In the lab, Ca3Si2O7(H2O)3 (phase not stated) shows a formation enthalpy of -4782.3 kJ/mol (298 K). Ca3Si2O6(OH)2·2H2O [Cc] was studied in r²SCAN+rVV10, where its ΔHf equals -2.39 eV atom⁻¹.
SrAl2O4 (strontium monoaluminate) [C2] was studied in r2SCAN (remark: without LO-TO splitting), where its maximum zone-center phonon frequency (no LO-TO splitting) equals 923 cm^-1.
Within r2SCAN, chalcopyrite CGSe (remark: no self-trapped carrier was found) is found to have a stabilisation energy of the self-trapped hole relative to the delocalised hole of 0.00 eV.
W2Be [I4/mcm] was studied in r2SCAN, where its ΔHf equals -0.10 eV atom⁻¹.
The (001) face of Zn2Si2SbAs3 [C2] was studied in r2SCAN (remark: may be polar), where its surface energy γ equals 0.86 J m⁻².
Within r²SCAN+rVV10, SbPS4 (antimony thiophosphate) [P-1] is found to have a net magnetization of 0.00 μ_B/atom.
Within HSE06, CuBSeS [Cc] is found to have a theoretical min. direct gap of 2.37 eV and a theoretical Eg^SOC of 2.36 eV.
CaZn2In [Pmma] was studied in r2SCAN, where its density equals 5.69 g/cm^3, its E_hull (compound itself excluded from the hull) equals 33 meV/atom, its energy of cohesion equals 2.22 eV atom⁻¹ and its DOS at the Fermi level equals 0.33 per eV per atom.